Calculated properties

Compound  System  Theory  Remark  Excess energy of Zn on a substitutional site over the most favorable Zn configuration there [eV]  Energy of the Zn–vacancy pair on the Ru lattice sites above the Zn ground-state configuration there [eV]
Zn diffusion along the coincidence interface of Ru(0001) with O-terminated α-quartz SiO2(0001)  matched at 13:4 surface cells, rotated by 13.9°, SiO2 strained by -0.9% and -0.9%  r²SCAN  this method missed its lab check; an idealized interface  0.21  0.45